Calculated properties

compound & space group & functional & result & observed \\
\hline
CaMn2Pt3 & P6/mmm & r²SCAN, from the Fermi surface & mean free-carrier plasma frequency ωpl 4.21 eV & - \\
Cs6W2MoO12 & Fddd & r²SCAN, of the electrons alone, at long wavelengths & refractive index (RI) 1.594; birefringence δ 0.031 & - \\
AlF6Lu & P4_2/n & r2SCAN & net spin moment 0.00 μB/atom & - \\
Be2CaGe2 & P4/nmm & r2SCAN & net spin moment 0.00 μB/atom & - \\
Ag2AlBS4 & I-42m & r2SCAN & volume per atom 18.7 Å3/atom & - \\
HgInMg & I4mm & r²SCAN, for the best-conducting or the mean polarisation & lowest plasmon energy ħω_p (highest-conductivity or averaged polarization) 10.31 eV & - \\
I2LaLi & P-3m1 & phonons alone in r²SCAN, at 300 K & electron MFP at 300 K from r²SCAN 8.2 nm & - \\
AlHf5Pb2 & I4/mcm & r²SCAN+rVV10 & volume per atom 21.3 Å3/atom & - \\
Ca2P & R-3m & r²SCAN+rVV10 & minimum ħω_p over polarizations 1.64 eV; planar-surface αs 73 %; plasmonic quality factor −ε1/ε2 at 633 nm 0.00; reflectance R at λ = 633 nm 23 % & - \\
F3O2Tl2V & Cm & HSE06 & calculated Eg 3.59 eV & - \\
sillimanite (Al2SiO5) & Pnma & HSE06 & formation enthalpy -3.06 eV atom⁻¹ & formation enthalpy = -3.3504 eV/atom (sillimanite, 298.15 K) \\
BaS3Te & Pnma & r2SCAN & net spin moment 0.00 μB/atom & - \\